DFT results

monoclinic Co3Ge4HfPd3 [Pm]
functional: DFT-PBEsol
density of states within about 0.4 eV of the Fermi energy: 0.589 states/eV per atom
alloy formation enthalpy from the P-6m2 parent compounds Co6HfGe4 and Pd6HfGe4: 43.59 meV atom⁻¹

Ti4TaRu5 [P4/mmm], (101) surface, 12.0 Å film
functional: DFT-r2SCAN
vacuum work function: 3.7 eV

Rh2Ti, (010) slab, ~8 Å thick
functional: DFT-r2SCAN
density of states within about 0.2 eV of the Fermi energy: 0.738 states/eV per atom

rhombohedral Ir6Nb7 [R-3m], V_Ir^0 center, 52-atom supercell
functional: DFT-r2SCAN
density of states within about 0.4 eV of the Fermi energy: 0.813 states/eV per atom

tetragonal AgPRuSr [P4/nmm], (100) surface plane, d_slab = 7.9 Å
functional: r2SCAN+rVV10
calculated electronic band gap: 0.0 eV

PdGaO2 [R-3m], (10-10) surface, 8.4 Å film
functional: DFT-HSE06
vacuum work function: 5.8 eV

BaGe2P2 [P42mc]
functional: SOGGA
calculated largest spacing between adjacent energy levels near the Fermi level: 0.492 eV
calculated energy gap between occupied and unoccupied states: 0.492 eV

rhombohedral Pb4S2SeTe [R-3m], S_Se^0 center, 32-atom supercell
functional: DFT-r2SCAN
average outward breathing displacement of the defect's nearest neighbours: -0.050 angstrom
largest displacement of a host atom: 0.051 angstrom

trigonal Cd2MgTe3 [P3m1], V_Cd^0 center (site 4 of 4), 36 atoms per supercell, pure elements as reference
functional: DFT-HSE06
remark: doubtful: it includes the strain energy of another functional's geometry
E_form: 3.7 eV

orthorhombic CoFePt [Imm2]
functional: SevenNet-0 (machine-learned potential)
mean atomic volume: 13 Å^3/atom

orthorhombic Ca2MgNi2 [Immm], (100) surface plane, d_slab = 10.3 Å
functional: r2SCAN+rVV10
vacuum work function: 3.1 eV

trigonal Au3Bi3In4 [P3m1]
functional: DFT-r2SCAN
mean atomic volume: 27 Å^3/atom

triclinic MoNb2O8 [P1], Zr_Nb center (site 2 of 2), 1 out of 6
functional: DFT-HSE06
remark: doubtful
total spin magnetic moment of the cell: 0.334 μB
largest atomic spin magnetic moment: 0.170 μB

tetragonal Mo5NbW2 [I4/mmm]
functional: DFT-HSE06
mean atomic volume: 16 Å^3/atom

monoclinic MoS2TaTe2 [Pm]
functional: rVV10
remark: without LO-TO splitting
highest optical phonon frequency at Γ: 337 1/cm

2H-NbSe2, Ga_Nb center, 1 out of 8
functional: DFT-PBEsol
density of states within about 0.4 eV of the Fermi energy: 0.519 states/eV per atom

monoclinic Al4As3InSb2 [C2], Be_Al center (next to 2 As and 2 Sb), 1 out of 12
functional: DFT-r2SCAN
lattice parameter a: 13.17 angstrom
unit-cell edge length b: 5.901 angstrom
c lattice constant: 9.367 angstrom
average bond length at the dopant site (4 nearest neighbors): 2.390 angstrom
change in average atomic volume: -1.667 %

cubic Ca3O4Sr [Pm-3m], Ag_Sr center, 1 out of 4
functional: r2SCAN+D3(BJ)
total spin magnetic moment of the cell: 1 μB
largest atomic spin magnetic moment: 0.352 μB

monoclinic MgO4Zn3 [C2/m], Ni_Zn center (site 2 of 2), 8.33% Ni doping
functional: DFT (LDA)
total spin magnetic moment of the cell: 2.031 μB
largest atomic spin magnetic moment: 1.560 μB

orthorhombic FeRuSi [Cmcm], (100) surface plane, d_slab = 5.7 Å
functional: SevenNet-l3i5 (machine-learned potential)
E_surf: 2.1 J m⁻²

tetragonal HfNi4Si2 [P42/mnm], Ni_Si^0 center, 28-atom supercell
functional: AM05
density of states within about 0.4 eV of the Fermi energy: 0.766 states/eV per atom

Li2ZrO3 [Cmmm], (010) surface, 9.5 Å film
functional: DFT (LDA)
VBM depth below vacuum: 6.2 eV

InGa2AlP4 [Pm], Zn substituting for In, 1 in 4
functional: DFT-r2SCAN
calculated largest spacing between adjacent energy levels near the Fermi level: 1.601 eV
calculated energy gap between occupied and unoccupied states: 0.000 eV

Sr2FeReO6 [I4/m], (100) surface, 11.0 Å film
functional: DFT-r2SCAN
remark: doubtful
net magnetic moment μ: 0.3 Bohr magnetons per atom